Computed values

With PET-OMat-S (machine-learned potential), we obtain for Sn3Ge3N8 (space group No. 6) (under biaxial strain of -0.75% in the (001) plane) an energy relative to the unstrained cell of 0.911 meV/atom and a mean in-plane stress, positive in tension of -1.160 GPa.
Calculations on Sb2S3 (space group No. 12) (under biaxial strain of -3% in the (001) plane) with vdW-DF-C09 yield an energy relative to the unstrained cell of 11.22 meV/atom and a mean in-plane stress, positive in tension of -2.667 GPa.